{"compound": "MnCo", "space_group": "Pm-3m", "system": "(110) surface, 6.0 Å film", "method": "GGA-PBEsol", "E_surf [J/m^2]": 2.79}
{"compound": "CdMnCl₄", "space_group": "P2/m", "system": "free-standing 2D crystal, 1 ML", "method": "HSE", "E_vac − E_VBM [eV]": 7.92}
{"compound": "NbSSe", "space_group": "P-3m1", "method": "PBE+D3(BJ)", "cell volume per atom [Å^3/atom]": 20.0}
{"compound": "kesterite-type Cu₂ZnSnSe₄", "method": "GGA-PBEsol", "calculated density [g/cm³]": 5.727, "avg. NN distance r_NN [Å]": 2.423, "a [Å]": 5.666, "lattice parameter c [Å]": 11.32, "average nearest-neighbor distance around Se (CN = 4) [Å]": 2.456, "lab value": "density = 5.67 g/cm³, a = 5.688, c = 11.347 Å (tetragonal, single crystal, grown by Bridgman method)"}
{"compound": "TiNbSi4", "space_group": "Amm2", "system": "(010) surface, 7.1 Å film", "method": "GGA-PBE", "E_vac − E_F [eV]": 4.56}
{"compound": "(100) NiPdGe₂ surface", "space_group": "Pmn2₁", "system": "film thickness 5.3 Å", "method": "GGA-PBE", "E_vac − E_F [eV]": 4.38}
{"compound": "NbW₂CrP₂", "space_group": "P4mm", "system": "neutral tungsten on the niobium site, 24-site supercell, all Δμ = 0 relative to the elemental phases", "method": "AM05", "remark": "doubtful: it includes the strain energy of another functional's geometry", "defect formation enthalpy ΔH_f [eV]": 0.77}
{"compound": "MnBi₂Se₂Te₂", "space_group": "R3̄m", "method": "PET-OMat-S+D3(BJ) (machine-learned potential)", "E_f [eV/atom]": -0.27}